* C₅Si₄Ti (R3m): PBE lattice parameter a 3.130 Å, c lattice constant 38.95 Å, density 3.320 g/cm^3, mean nearest-neighbour (NN) spacing 1.911 Å, shortest bond length from Ti to its first coordination sphere 1.991 Å, longest Ti bond length in the first coordination shell 2.078 Å
* cesium potassium tin iodide CsKSn₂I₆ (P4/mmm): PBEsol lattice parameter a 6.148 Å, c lattice constant 12.30 Å, density 4.182 g/cm^3, mean nearest-neighbour (NN) spacing 3.323 Å